When Sc2CoNi (P4/mmm) is calculated with r2SCAN with spin–orbit coupling, the magnetic polarization J (spin only) is 0.14 T. We ran r2SCAN with spin–orbit coupling on Mn3Co (Cmcm) and found that its magnetic polarization J (spin only) is 1.01 T.